DFT results

Q: What does r2SCAN give for Ga3In2 (Fdd2)?
A: The closest Ga–Ga contact distance is 2.69 Å and the nearest-neighbour In–Ga distance is 2.83 Å.

Q: What does r2SCAN give for In6Pd3Ca (P21/m)?
A: The nearest-neighbour Pd–In distance is 2.66 Å and the nearest-neighbour Ca–Pd distance is 3.17 Å.

Q: What does r2SCAN give for Al4CoFe3 (P4/mmm)?
A: The nearest-neighbour Co–Al distance is 2.44 Å and the nearest-neighbour Fe–Al distance is 2.56 Å.

Q: What does r2SCAN give for MgLa2Si3 (Fmmm)?
A: The closest Si–Si contact distance is 2.37 Å, the nearest-neighbour Mg–Si distance is 2.53 Å, the nearest-neighbour La–Si distance is 3.21 Å and the nearest-neighbour La–Mg distance is 3.32 Å.